DFT results

With WC, we obtain for BaSrIn₂Al₂Te₈ [P422, no. 89] (remark: doubtful: it includes the strain energy of another functional's geometry) an alloy formation enthalpy from the P4/nbm parent compounds BaInAlTe₄ and SrInAlTe₄ of 0.500 meV per atom.